Simulation summary

HSE03 predicts that Cu₃Sc₂AlSiSe₈ (space group No. 81) (remark: doubtful: it includes the strain energy of another functional's geometry) has a Cu₃Sc₃SiSe₈–Cu₃Al₃SiSe₈ mixing energy (P4̄ endmembers as reference) of 1.896 meV/atom.